Simulation summary

formula  symmetry  theory  B/G  longitudinal sound velocity [km s⁻¹]  shear wave velocity [km s⁻¹]  v_m [km s⁻¹]  T_D [K]  minimum lattice thermal conductivity κ_min [W m⁻¹ K⁻¹]
hexagonal SmCsS₂  #194  r2SCAN+rVV10  1.72  4.09  2.34  2.60  250  0.51